DFT results

- Pd2NiSn in Pmmn: TPSS theoretical band gap 0.00 eV
- Bi₃AsSe₆, atomically thin sheet, uniaxial strain of +4.8% parallel to the shortest primitive vector: GGA-PBE theoretical band gap 0.48 eV
- wurtzite SiGe in P6₃mc, +2.4% (10-10) biaxial strain, out-of-plane dimension fixed: PBE0 theoretical band gap 1.46 eV [measured: Si0.5Ge0.5 (alloy, amorphous): optical gap 1.43 eV (film, hydrogenated a-Si,Ge:H, about 50 at.% Ge, magnetron sputtered, Tauc plot)]
- hafnium zirconium selenide (Hf₄ZrSe₁₀) in P-3m1, +2.4% (0001) biaxial strain, out-of-plane dimension fixed: HSE06@PBE theoretical band gap 1.14 eV
- Mn₂PI in Cm, -3% [100] uniaxial strain: GGA-PBE theoretical band gap 0.37 eV
- Li₂SbOF₅ in P3₁, under biaxial strain of -1.6% in the (0001) plane: HSE06@PBE theoretical band gap 4.47 eV
- tantalum vanadium carbide (Ta₃VC₄) in P2₁/m, under biaxial strain of -1% in the (001) plane: GGA-PBE theoretical band gap 0.00 eV
- tin cadmium selenide (SnCdSe₂) in R3m, using the PbCdSe₂ cell parameters: HSE06@PBE theoretical band gap 1.20 eV
- NbTaCSi in Pmm2: GGA-PBEsol theoretical band gap 0.00 eV
- magnesium zinc oxide (MgZnO₂) in P3m1, P = 1.5 GPa: r²SCAN theoretical band gap 2.36 eV [measured: Mg0.5Zn0.5O (alloy): band gap 4.5 eV (film)]
- delta′-dititanium nitride, under biaxial strain of -1.5% in the (001) plane: optB88-vdW theoretical band gap 0.00 eV
- tantalum(V) oxide in Cmmm, under uniaxial strain of +3% in the [001] direction, other dimensions fixed: HSE06@PBE theoretical band gap 3.82 eV [measured: unstrained Ta2O5 (phase not stated): band gap 4.0 eV]